Q: What does derived from r2SCAN and from harmonic phonons (PBEsol) give for NiZr2N2 (I4/mmm)?
A: The harmonic heat capacity at 298 K by PBEsol, per volume is 2.70 MJ/(m³·K).